{"formula": "MnCoGe", "sg": "Pnma", "case": "W as a dilute alloying solute", "xc": "r2SCAN", "remark": "it replaces Mn", "solution energy at the solubility limit [eV]": 0.71, "solute relaxation volume [Å³ per solute atom]": 3.2, "magnetic moment of the solute atom [μ_B]": 0.4}
{"formula": "Cu2CdGeTe2S2", "sg": "C2", "case": "Cu-site Mg (Mg_Cu), growth conditions giving the lowest defect formation energy", "xc": "r2SCAN with HSE06 band edges", "energy of defect formation with the Fermi level at the gap centre [eV]": 0.82}